Calculated properties

formula, symmetry, case, method, result
Ba5Dy8Zn4O21, "I4/m, no. 87", -, DFT-r2SCAN, electronic dielectric constant 4.20; vibrational part of the static dielectric constant 14.4; refractive index (RI) 2.05; n_max − n_min 0.005; reflectivity below the band gap 0.118; electronic polarizability volume 66.3 Å³ per formula unit
Sm3WO6(BO3), P63, at 300 K, DFT-r2SCAN, frequency below which phonons contribute 50% of κ_L in 100 nm grains 55 cm-1; frequency below which phonons contribute 90% of κ_L in 100 nm grains 176 cm-1
SrAl2Te4, "P4/nbm, no. 125", at 600 K, r2SCAN+rVV10, frequency below which phonons contribute 50% of κ_L in 100 nm grains 42 cm-1; frequency below which phonons contribute 90% of κ_L in 100 nm grains 304 cm-1
Sr7H12Cl2, "P-6, no. 174", free holes, HSE06+SOC, S at carrier concentration 1e+18 cm⁻³ and T = 300 K 723 uV/K; S at carrier concentration 1e+19 cm⁻³ and T = 300 K 525 uV/K; S at carrier concentration 1e+20 cm⁻³ and T = 300 K 328 uV/K; S at carrier concentration 1e+21 cm⁻³ and T = 300 K 138 uV/K